{"formula": "Mn at the Rh/TiN coincidence phase boundary with (111) planes facing each other and Ti-terminated TiN", "case": "substituting on the most open Rh site, one solute atom per 1.00 nm², matched at 16:13 surface cells, rotated by 13.9°, TiN strained by -0.4% and -0.4%", "xc": "r2SCAN", "remark": "not checked against measurements; an idealized interface, with no sites tried inside the TiN", "segregation energy from a substitutional site in bulk Rh (negative if bound) [eV]": 0.72}
{"formula": "*SiHCl → *SiCl + *H on t-MoSi₂(112) (tetragonal phase, Si-terminated)", "xc": "optB88-vdW//rev-vdW-DF2", "remark": "not checked against measurements; the surface itself rearranges", "reaction energy (each species adsorbed separately) [eV]": -0.06}
{"formula": "hydroxylated m-HfO₂(-111) slab with 2.3 singly coordinated and 2.3 bridge-bonded OH groups per nm² of surface", "case": "W atom (bonded to 6 F, and to 2 O of the surface) of intact adsorbed WF6, coverage 0.76 per nm²", "xc": "r²SCAN on r²SCAN+rVV10 geometries", "Bader charge of W (ground state) [e]": 3.31}
{"formula": "P in place of one Al atom 4.0 Å below the Al-terminated Al3Ta(110) surface", "xc": "rev-vdW-DF2", "height of P above the clean surface's top atoms [Å]": -3.99, "displacement of P from the lattice site [Å]": 0.03, "distance from P to the nearest Ta [Å]": 2.51, "distance from P to the nearest Al [Å]": 2.91, "Bader charge of P [e]": -1.30, "largest displacement of a host atom [Å]": 0.23}
{"formula": "amorphous oxide of Ga and Zn in the atomic ratio 1:2", "case": "Zn atom (bonded to 4 O; 3.31 Å from the defect) at an O vacancy (charge 0; the missing O was bonded to 2 Ga and 2 Zn; nearest metals Ga at 1.6 Å, Ga at 1.7 Å, Zn at 2.6 Å, Zn at 2.8 Å and Zn at 3.3 Å)", "xc": "HSE06 on r²SCAN geometries", "remark": "such values missed their lab check; a learned potential made the glass; includes a lasting rearrangement of the glass", "quadrupole coupling C_Q of ⁶⁷Zn [MHz]": 24.3}
{"formula": "threefold-coordinated Si with back bonds to one Ge, one O and one Si near the interface of HfO₂/SiO₂ on Si-strained Si₀.₇₅Ge₀.₂₅(001)", "case": "0.6 Å into the Si0.75Ge0.25 from interface 1, the upper (001) face of Si0.75Ge0.25 against SiO2, total charge 0, reaction: Si-H + NH3 → Si-NH2 + H2", "xc": "r2SCAN", "remark": "one path at one site in one model; an end point may not be fully relaxed; not checked against measurements", "energy of the initial state relative to the neutral passivated site alone and NH3 in the gas [eV]": -1.89, "energy of the transition state relative to the neutral passivated site alone and NH3 in the gas [eV]": 1.81}
{"formula": "O interstitial in amorphous InGaZnO₄", "case": "at a site where it rests at charge 0 as a peroxide ion, with O bonded to Ga at 1.85 Å, In at 2.28 Å, In at 2.29 Å, and O bonded to Zn at 1.96 Å, In at 2.22 Å", "xc": "HISS", "remark": "a learned potential made the glass; not checked against measurements, and a related check on crystals missed; a single hole may be bound too weakly; one site in one model", "transition level below conduction band (0/-1) [eV]": 0.92, "transition level below conduction band (-1/-2) [eV]": 2.00, "transition level above valence band (0/-1) [eV]": 2.51, "transition level above valence band (-1/-2) [eV]": 1.43}
{"formula": "am-SiO₂ with a surface OH concentration of 4.1 per nm²", "case": "C atom (in C12H33HfN4; bonded to 3 H and N; C-N 1.44 Å; one of 3 alike) of reacted Hf(NEtMe)4 (turned into C12H33HfN4 (with H from the slab, on O)), coverage 0.69 per nm²", "xc": "HSE06 ΔSCF on r²SCAN+rVV10 geometries", "remark": "its lab check passed, but had no case like this; one small patch, and a learned potential made the glass; the surface is metastable, as it has a lower form; other products may be lower", "core-level C 1s binding energy (from the vacuum level of the adsorbate-free surface, calibrated to one measured line) [eV]": 290.04}
{"formula": "zinc-blende InSb", "sg": "F-43m", "case": "Ti on In's site, with the pure elements as reservoirs", "xc": "r²SCAN+rVV10 with HSE06 band edges", "remark": "an unsure finite-size correction; not checked against measurements", "formation energy with Fermi level in mid gap [eV]": 0.68, "most stable charge with Fermi level in mid gap [e]": 1}
{"formula": "gas-phase ion-pair formation e⁻ + AlHMe → AlH⁺ + CH3⁻ + e⁻", "xc": "B2GP-PLYP-D3(BJ)//ωB97X-D3(BJ)", "remark": "not checked against measurements", "thermochemical threshold energy at 0 K [eV]": 10.10}
{"formula": "substitutional Bi at the Σ5(210)[001] symmetric tilt grain boundary in fcc Cu", "case": "one Bi atom per 0.14 nm² of boundary, pulled along its normal at 0 K with the lateral lattice held, 30-site bicrystal 3.6 Å across at its narrowest with boundaries 12 Å apart, strain counted from the clean bicrystal's length, tension positive", "xc": "PBEsol", "normal stress (at 18% strain) [GPa]": 10.6, "normal stress (at 21% strain) [GPa]": 12.2}
{"formula": "gas-phase EI fragmentation pathway RuO₂(OH)₂ + e⁻ → RuO(OH)₂ + O⁺ + 2e⁻", "xc": "CCSD(T)//ωB97X-D3(BJ)", "remark": "not checked against measurements; a large triples correction; a ground state's spin is unsure", "thermochemical threshold energy at 0 K [eV]": 17.89}
{"formula": "aqueous cleavage of the Si-Si bond of SiH2-SiH2 in the ring SiH2(SiH2)4 (a cluster model of amorphous silicon) by F⁻", "case": "3 further explicit waters, etchant at 1 mol/L, associative path", "xc": "r²SCAN-D4/SMD//B3LYP-D4", "remark": "this method missed its lab check; no saddle was found, so a constrained structure stands in for it; in ωB97M-V/SMD it lies below a neighboring minimum, so is no barrier from that side", "Gibbs energy of the second transition state relative to the separated reactants (Si-Si breaks, 25 °C) [kJ/mol]": 75.1, "Gibbs energy of the third transition state relative to the separated reactants (Si-O forms, 25 °C) [kJ/mol]": 75.3}
{"formula": "F_O in amorphous Ga-Zn oxide (Ga:Zn = 5:1)", "case": "at an O site originally bonded to Ga at 1.87 Å, Ga at 1.93 Å, Ga at 1.95 Å", "xc": "DD-PBE0", "remark": "a learned potential made the glass; not checked against measurements; one site in one model; includes a lasting rearrangement of the glass", "reaction energy of filling the O vacancy (negative if favourable) (from ½F2, charge 0 when empty and +1 when filled, Fermi level at the conduction band minimum) [eV]": -3.73, "reaction energy of filling the O vacancy (negative if favourable) (from ½F2, charge +2 when empty and +1 when filled, Fermi level at the conduction band minimum) [eV]": -5.59}
{"formula": "defect complex of an oxygen vacancy and an added fluorine atom near the a-Al₂O₃/a-InGaZnO₄ heterointerface", "case": "6.4 Å into the amorphous InGaZnO4 from interface 1", "xc": "HSE06", "remark": "one site in one model; the defect moves or rebonds away from this site; a lower structure may be missing; not checked against measurements", "binding energy (positive if bound) relative to a free F atom (Fermi level at the VBM of amorphous InGaZnO4) [eV]": 1.49, "binding energy (positive if bound) relative to a free F atom (Fermi level at mid-gap of amorphous InGaZnO4) [eV]": 2.80, "binding energy (positive if bound) relative to a free F atom (Fermi level at the CBM of amorphous InGaZnO4) [eV]": 4.11}
{"formula": "gaseous RhO(OH)2⁺", "case": "triplet, cation of: dihydroxooxorhodium", "xc": "ωB97X-D3(BJ)", "remark": "a ground state's spin is unsure", "zero-point energy [eV]": 0.837, "lowest harmonic wavenumber [cm-1]": 202, "highest harmonic wavenumber [cm-1]": 3709}
{"formula": "wurtzite GaN with Li on 12.5% of the cation sites and Nb on 12.5% of the cation sites", "case": "stress-free, one quasi-random Ga36Li6Nb6N48 cell", "xc": "r²SCAN+rVV10", "remark": "the same calculation in HSE06 missed its lab check", "calculated band gap (counting any defect levels) [eV]": 0.4}
{"formula": "stepped (000-1) surface of 4H-SiC (bilayer step height), all other surface sites capped by H", "case": "reaction PH3(g) → PH2* + H* (dissociative adsorption; PH2 goes to the Si atom and H to the C atom) at an atom of a step's edge and the lower terrace's nearest (bare Si and bare C), 2.62 nm² cell", "xc": "rev-vdW-DF2//r²SCAN+rVV10", "remark": "r2SCAN+rVV10 missed its lab check on barriers", "activation barrier (from the adsorbed state) [eV]": 0.20, "transition-state energy (relative to the separated reactants) [eV]": -1.14, "reverse barrier [eV]": 2.42}
{"formula": "bare Mo(110)", "case": "bis(ethylbenzene)molybdenum adsorbed on a full inhibitor layer of butanal (bound by butanal → C4H7O* + ½ H2; 5.9 per nm²), less one molecule per cell,, 1.54 nm² cell", "xc": "r²SCAN+rVV10", "shortest distance from the molecule's H to an inhibitor's H [Å]": 2.25, "height of the precursor's Mo above the undisturbed layer's top heavy atom [Å]": 2.6, "net Bader charge of the adsorbed molecule [e]": 0.07}
{"formula": "clean W(110) surface", "case": "reaction Hf(NMe2)4 → Hf(NMe2)3* + NMe2* (Hf(NMe2)4 = tetrakis(dimethylamido)hafnium) at a full inhibitor layer of iodoethane (bound by EtI → C2H4* + I* + ½ H2; 2.7 per nm²), less one molecule per cell,, 1.48 nm² cell, gas at 10 Pa", "xc": "transition-state theory on r²SCAN+rVV10", "remark": "not checked against measurements; from a constrained structure, not a true saddle; the inhibitors move aside, over an unknown barrier; the product can fall back, so it assumes a further step that takes 1 s; the reference layer relaxed to a lower form; with estimated vibrations", "log10 of the net rate per site in s⁻¹, ignoring competing reactions (150 °C)": -11.6, "log10 of the net rate per site in s⁻¹, ignoring competing reactions (250 °C)": -13.1, "log10 of the net rate per site in s⁻¹, ignoring competing reactions (350 °C)": -14.2}
{"formula": "clean Ge(100)-p(2×2) surface with asymmetric dimers", "case": "surface Ge atom (bonded to 3 Ge, and to Cl of the adsorbate; 0.5 Å below the adsorbate-free surface's top heavy atom) beside reacted SiHCl3 (split into Cl2HSi (on Ge) and Cl (on Ge)), coverage 0.78 per nm²", "xc": "PBEsol ΔSCF on r²SCAN+rVV10 geometries", "remark": "its lab check passed, but had no case like this; a 3p hole stands in for the 3d one; other products may be lower", "core-level Ge 3d5/2 binding energy (from the vacuum level of the adsorbate-free surface, calibrated to one measured line) [eV]": 34.27, "core-level Ge 3d5/2 binding-energy shift (relative to the substrate's own line) [eV]": 0.44}
{"formula": "wurtzite-type GaN with gadolinium substituted on 33.3% of the cation sites", "case": "(0001) film at 0% biaxial strain, one quasi-random Ga32Gd16N48 cell", "xc": "r2SCAN", "remark": "the same calculation in r2SCAN+rVV10 missed its lab check", "optical permittivity perpendicular to c": 6.23, "optical permittivity along c": 6.26}
{"formula": "clean (110) surface of RuAl", "case": "Cl atom (bonded to Nb) of intact adsorbed NbCl5, coverage 1.00 per nm²", "xc": "PBEsol ΔSCF on r²SCAN+rVV10 geometries", "remark": "not checked against measurements; at best metastable, as a reacted form is lower; a charge-transfer final state, so the main line may lie higher", "core-level Cl 2p3/2 binding-energy shift (relative to Cl bonded to Nb in gaseous NbCl5, 2.27 Å from its heavy neighbour, after adding the adsorbate-free surface's work function) [eV]": -3.86}
{"formula": "rutile TiO2", "case": "(100) film clamped to the lattice of RuO2, space group Pnn2", "xc": "r²SCAN+rVV10", "remark": "not checked against measurements", "strain energy relative to the stress-free cell [meV per formula unit]": 87.1, "mean in-plane stress (positive if tensile) [GPa]": 5.9, "strain imposed on the film's plane through the basal lattice constant (positive if tensile) [%]": -2.57, "strain imposed on the film's plane through lattice constant c (positive if tensile) [%]": 5.26}